First-principles data

RaCa$_{2}$Sb$_{2}$ (P-3m1), (11-20) face, 10.3 Å thick film by DFT (PBEsol) → theoretical bandgap 1.16 eV
Ba$_{2}$ScP$_{2}$ (C2/c), neutral interstitial N atom (N$_\text{i}$), 30-atom simulation cell by HSE03 → electronic density of states near the Fermi level (within about 0.4 eV) 0.511 states/eV per atom
Ca$_{2}$Ni$_{3}$O$_{8}$ (C2/m), (110) face, 5.0 Å thick film by r2SCAN+rVV10 → specific surface energy 1.37 J/m²
In3Ga5P2As6 (P1), Be substituting for Ga (site 1 of 5), 1 in 10 by r2SCAN meta-GGA → substitutional energy 0.83 eV
Cs$_{2}$YbCl$_{4}$ (I4/mmm), (100) face, 5.3 Å thick film by r2SCAN meta-GGA → ionization potential 1.76 eV
ZrPd$_{5}$Zn$_{4}$ (P4/mmm), Hg dopant on a Zn site (Hg$_\text{Zn}$) (site 2 of 2), 1/16 substitution by r2SCAN meta-GGA → electronic density of states near the Fermi level (within about 0.4 eV) 0.419 states/eV per atom
YRh$_{4}$CuGa$_{2}$ (P4/mmm), Sn dopant on a Ga site (Sn$_\text{Ga}$) (14-fold site), 1/8 substitution by r2SCAN meta-GGA → electronic density of states near the Fermi level (within about 0.4 eV) 0.431 states/eV per atom
AgCu6 (Immm), (110) surface, 10.5 Å film by r2SCAN+SOC (remark: doubtful: it includes the strain energy of another functional's geometry) → specific surface energy 1.39 J/m²